Simulation summary

r²SCAN+rVV10 predicts that TaI2Cl2 in Immm has a largest principal value of the r2SCAN BTE lattice thermal conductivity tensor at 300 K of 5.39 W/m·K. DFT-r2SCAN predicts that SrZnO2 in No. 62 has a largest principal value of the r2SCAN BTE lattice thermal conductivity tensor at 300 K of 6.47 W/m·K. r²SCAN+rVV10 predicts that Rb2HgSnSe4 in No. 121 has a largest principal value of the r2SCAN BTE lattice thermal conductivity tensor at 300 K of 1.13 W/m·K. DFT-r2SCAN gives HgBeSe2 in No. 122 a largest principal value of the r2SCAN BTE lattice thermal conductivity tensor at 300 K of 1.60 W/m·K. DFT-r2SCAN predicts that Zn2PI in No. 122 has a largest principal value of the r2SCAN BTE lattice thermal conductivity tensor at 300 K of 1.13 W/m·K. DFT-r2SCAN gives ilmenite-type MgSnO3 in R-3 a largest principal value of the r2SCAN BTE lattice thermal conductivity tensor at 300 K of 14.02 W/m·K and an increase in κ_L from natural abundance to isotopically pure at 300 K in r2SCAN of 2.42 %. DFT-r2SCAN predicts that BiZnVO5 in No. 14 has a largest principal value of the r2SCAN BTE lattice thermal conductivity tensor at 300 K of 1.79 W/m·K. DFT-r2SCAN predicts that SrWN3 in No. 1 has a largest principal value of the r2SCAN BTE lattice thermal conductivity tensor at 300 K of 9.70 W/m·K. DFT-r2SCAN gives AgZn2AlTe4 in No. 121 a largest principal value of the r2SCAN BTE lattice thermal conductivity tensor at 300 K of 4.66 W/m·K. DFT-r2SCAN gives LuAuO2 in No. 166 a largest principal value of the r2SCAN BTE lattice thermal conductivity tensor at 300 K of 8.31 W/m·K. r²SCAN+rVV10 predicts that ordered Cd0.5Zn0.5GeAs2 in No. 82 has a largest principal value of the r2SCAN BTE lattice thermal conductivity tensor at 300 K of 10.10 W/m·K. DFT-r2SCAN predicts that RbYTe2 in No. 194 has a largest principal value of the r2SCAN BTE lattice thermal conductivity tensor at 300 K of 2.80 W/m·K. r²SCAN+rVV10 gives Cu2BeSnS4 in I-4 (temperature: 300) a largest principal value of the r2SCAN BTE lattice thermal conductivity tensor at 300 K of 7.69 W/m·K, an average LTC at 300 K excluding isotope scattering, from r2SCAN Boltzmann transport calculations of 7.72 W/m·K, a Γ_4ph/Γ_total of heat-carrying phonons at 300 K (r2SCAN, BTE) of 12.6 %, a MFP below which phonons contribute 50% of κ_lat at 300 K (r²SCAN, BTE) of 142.0 nm, a κ_lat along the a axis at 300 K from the phonon Boltzmann equation in r2SCAN of 7.69 W/m·K and a r2SCAN lattice thermal conductivity κ_L in the b direction at 300 K from the phonon Boltzmann equation of 7.69 W/m·K. DFT-r2SCAN gives Zn3N2 in No. 206 a largest principal value of the r2SCAN BTE lattice thermal conductivity tensor at 300 K of 2.93 W/m·K. r²SCAN+rVV10 predicts that AgIn5S8 in No. 216 has a largest principal value of the r2SCAN BTE lattice thermal conductivity tensor at 300 K of 2.45 W/m·K and a lattice thermal conductivity relative to bulk for a grain size of 50 nm at 300 K (dispersion-corrected r2SCAN) of 49.1 %. DFT-r2SCAN predicts that CuBe2GaTe4 in No. 82 (temperature: 300) has a largest principal value of the r2SCAN BTE lattice thermal conductivity tensor at 300 K of 18.38 W/m·K, an average LTC at 300 K excluding isotope scattering, from r2SCAN Boltzmann transport calculations of 18.61 W/m·K, a Γ_4ph/Γ_total of heat-carrying phonons at 300 K (r2SCAN, BTE) of 8.7 %, a MFP below which phonons contribute 50% of κ_lat at 300 K (r²SCAN, BTE) of 221.8 nm, a κ_lat along the a axis at 300 K from the phonon Boltzmann equation in r2SCAN of 18.38 W/m·K and a r2SCAN lattice thermal conductivity κ_L in the b direction at 300 K from the phonon Boltzmann equation of 18.38 W/m·K. r²SCAN+rVV10 gives CuGa3P2Se2 in No. 115 a largest principal value of the r2SCAN BTE lattice thermal conductivity tensor at 300 K of 13.58 W/m·K. r²SCAN+rVV10 gives Rb2GeS3 in No. 12 a largest principal value of the r2SCAN BTE lattice thermal conductivity tensor at 300 K of 0.87 W/m·K. DFT-r2SCAN predicts that Sr3Ga2O6 in No. 60 (temperature: 300) has a largest principal value of the r2SCAN BTE lattice thermal conductivity tensor at 300 K of 1.50 W/m·K, an average LTC at 300 K excluding isotope scattering, from r2SCAN Boltzmann transport calculations of 1.29 W/m·K, a Γ_4ph/Γ_total of heat-carrying phonons at 300 K (r2SCAN, BTE) of 18.1 %, a MFP below which phonons contribute 50% of κ_lat at 300 K (r²SCAN, BTE) of 8.5 nm, a κ_lat along the a axis at 300 K from the phonon Boltzmann equation in r2SCAN of 1.50 W/m·K and a r2SCAN lattice thermal conductivity κ_L in the b direction at 300 K from the phonon Boltzmann equation of 0.93 W/m·K. DFT-r2SCAN gives BeCdSn2As4 in No. 82 a largest principal value of the r2SCAN BTE lattice thermal conductivity tensor at 300 K of 12.91 W/m·K. DFT-r2SCAN gives orthorhombic MgSiN2 in No. 33 (temperature: 300) a largest principal value of the r2SCAN BTE lattice thermal conductivity tensor at 300 K of 61.33 W/m·K, an average LTC at 300 K excluding isotope scattering, from r2SCAN Boltzmann transport calculations of 60.74 W/m·K, a Γ_4ph/Γ_total of heat-carrying phonons at 300 K (r2SCAN, BTE) of 2.1 %, a MFP below which phonons contribute 50% of κ_lat at 300 K (r²SCAN, BTE) of 212.8 nm, a κ_lat along the a axis at 300 K from the phonon Boltzmann equation in r2SCAN of 53.98 W/m·K and a r2SCAN lattice thermal conductivity κ_L in the b direction at 300 K from the phonon Boltzmann equation of 61.33 W/m·K. Measurements on it find a thermal conductivity of 21.9 W/(m K) (ceramic). r²SCAN+rVV10 predicts that ordered Hg0.2Zn0.8S in No. 160 has a largest principal value of the r2SCAN BTE lattice thermal conductivity tensor at 300 K of 3.97 W/m·K. DFT-r2SCAN gives ZrGe2O6 in No. 162 a largest principal value of the r2SCAN BTE lattice thermal conductivity tensor at 300 K of 17.77 W/m·K. DFT-r2SCAN predicts that LaPN2 in No. 15 has a largest principal value of the r2SCAN BTE lattice thermal conductivity tensor at 300 K of 6.20 W/m·K. DFT-r2SCAN predicts that baddeleyite-type ScOF has a largest principal value of the r2SCAN BTE lattice thermal conductivity tensor at 300 K of 9.39 W/m·K. DFT-r2SCAN predicts that CdZn2O3 in No. 44 has a largest principal value of the r2SCAN BTE lattice thermal conductivity tensor at 300 K of 19.37 W/m·K. DFT-r2SCAN gives CuInSiS4 in No. 82 a largest principal value of the r2SCAN BTE lattice thermal conductivity tensor at 300 K of 9.65 W/m·K. DFT-r2SCAN gives Ca3Sn2O7 in No. 36 a largest principal value of the r2SCAN BTE lattice thermal conductivity tensor at 300 K of 5.30 W/m·K. DFT-r2SCAN predicts that Bi2MgO6 in No. 162 has a largest principal value of the r2SCAN BTE lattice thermal conductivity tensor at 300 K of 7.75 W/m·K. DFT-r2SCAN predicts that CaSi2O5 in No. 2 has a largest principal value of the r2SCAN BTE lattice thermal conductivity tensor at 300 K of 8.80 W/m·K and an increase in κ_L from natural abundance to isotopically pure at 300 K in r2SCAN of 0.58 %. DFT-r2SCAN predicts that Mg2ZnAs2 in No. 156 has a largest principal value of the r2SCAN BTE lattice thermal conductivity tensor at 300 K of 2.07 W/m·K and an increase in κ_L from natural abundance to isotopically pure at 300 K in r2SCAN of 1.16 %. DFT-r2SCAN gives NaInSe2 in No. 166 a largest principal value of the r2SCAN BTE lattice thermal conductivity tensor at 300 K of 2.31 W/m·K.